With PET-OMAD-S (machine-learned potential), we obtain for a neutral Hg-on-Zn antisite (site 3 of 3) in Hg2Zn3S5 [Cm] (30-atom cell, from the pure elements) a formation enthalpy of 1.25 eV.
Calculations on the (100) surface of tetragonal YNi2B2C [No. 139] (5.3 Å film) with RPBE (remark: doubtful: it includes the strain energy of another functional's geometry) yield a γ_surf of 2.14 J m-2.